bixbyite In2O3, substitutional P on the O site (PO), charge +2, spin 1/2, about C1 symmetry, nucleus: In with 4 O at 2.07 to 2.17 Å and 1 P at 2.36 Å, 2.36 Å from the atom with the most spin by HSE06 (remark: this charge is never the stable one; the isotropic part lacks core polarization) → smallest-magnitude principal value of the ¹¹⁵In hyperfine tensor -86.8 MHz, principal ¹¹⁵In hyperfine coupling constant of intermediate magnitude -97.8 MHz, largest-magnitude principal value of the ¹¹⁵In hyperfine tensor -105 MHz